Within HSE06, as a correction to r2SCAN, a (0001)-oriented alpha-Al$_2$O$_3$ surface (R$\bar{3}$c) (remark: about 0.6 eV more on a face of like energy) is found to have a HSE06 electron affinity of -0.76 eV and a HSE06 ionization potential of the most stable surface of 7.40 eV. In the lab, Al2O3 (phase not stated) shows an electron affinity of 1.92 eV. The (201) surface of Y3ThAs4 (Cmmm) was studied in r2SCAN+rVV10, where its vacuum work function equals 3.38 eV. a (11$\bar{2}$1)-oriented NiMoP surface (P$\bar{6}$2m) (nonmagnetic calculation) was studied in r2SCAN, where its specific surface energy equals 1.86 J/m^2. a (103)-oriented CuZrGe$_2$ surface (P4/nmm) was studied in r2SCAN, where its specific surface energy equals 1.53 J/m^2. Within r2SCAN, a (112)-oriented Ru$_3$Ni$_3$Ta$_2$ surface (Pmmm) is found to have a vacuum work function of 4.92 eV. The (11-23) surface of PdCu6 (R-3m) was studied in r2SCAN, where its vacuum work function equals 4.58 eV. Ti$_5$Na$_4$O$_{12}$ (C2/m) was studied in r2SCAN, where its K$_0$ equals 76 GPa. Within r2SCAN+rVV10, a (101)-oriented Ge$_5$Te$_4$Se surface (I4/mmm) (remark: perhaps lowered by a distortion) is found to have a specific surface energy of 0.38 J/m^2. Within r2SCAN, Y3Ni2Zn9 (Immm) is found to have a density ρ of 6.89 g/cc, an energy above the convex hull of competing phases of 35 meV atom⁻¹, an E$_{coh}$ per atom of 2.87 eV atom⁻¹ and a DOS at the Fermi level of 0.59 per eV per atom. Tl2Ti4(AsO4)(PO4)5 (C2) was studied in HSE06, where its calculated bandgap equals 4.11 eV. Within r2SCAN+rVV10, GaY$_6$Se$_2$S$_3$ (C2/m) is found to have a magnetic moment of 0.00 Bohr magnetons per atom. GaZr$_4$C$_3$ (P6$_3$/mmc) was studied in r2SCAN, where its V/N equals 15.1 Å³ per atom. Ca4Ir6O19 (I23) was studied in r2SCAN, where its magnetic moment equals 0.00 Bohr magnetons per atom. Within r2SCAN, a (001)-oriented Bi$_4$Pt$_4$CaBa$_2$ surface (Immm) is found to have a vacuum work function of 3.07 eV. Cs$_3$O$_4$ (Fdd2) was studied in r2SCAN+rVV10 (remark: the magnetic order is undecided), where its maximum local magnetic moment equals 0.19 μB, its net magnetization equals 0.07 T and its E(lowest non-FM order) − E(FM) equals 1 meV per magnetic atom. Within band alignment in G0W0 (on r2SCAN's bands), a (211)-oriented cubic perovskite TiBaO$_3$ surface (remark: the crystal distorts in a learned potential) is found to have a G0W0 ionization potential of 6.83 eV and a G0W0 electron affinity of the most stable surface of 3.50 eV. Experiment gives TiBaO3 (phase not stated) an electron affinity of 3.82 eV (conduction band minimum relative to vacuum). Within PBEsol, Nb$_2$Hf$_2$C$_3$ (R$\bar{3}$m) is found to have a K$_0$ of 241 GPa. AgNiSc$_2$ (P4/mmm) was studied in r2SCAN, from the Fermi surface, where its directionally averaged Drude plasma energy equals 5.43 eV. Within r2SCAN+rVV10, interstitial Cd in Hg3BeSe4 (I-42m) (remark: with one Hg atom pushed out of its site, may include the filling of a band, with the framework broken) is found to have a binding energy (BE) of one additional Cd atom of -1.00 eV. Within r2SCAN, a (110)-oriented Al$_3$Ba$_2$Si surface (Pmm2) is found to have a specific surface energy of 0.78 J/m^2. FeBa$_2$O$_4$ (P2$_1$/c) was studied in r2SCAN, where its K$_0$ equals 66 GPa. Within r2SCAN, Zr$_{12}$KTe$_{16}$ (P$\bar{1}$) is found to have a K$_0$ of 49 GPa. a (231)-oriented ReCr$_4$ surface (I4/m) was studied in r2SCAN, where its specific surface energy equals 2.91 J/m^2. β-AlCaF$_5$ was studied in r2SCAN, where its ΔH$_f$ equals -4.02 eV atom⁻¹.